TiWS2Te2 in P-6m2 / r²SCAN+rVV10+SOC / net magnetic moment μ 0.0 Bohr magnetons per atom